DFT (PBEsol) run on hexagonal Ga6IrTeSe (P-62m) finished: E − E(P-62c ordering) = 0.121 meV atom⁻¹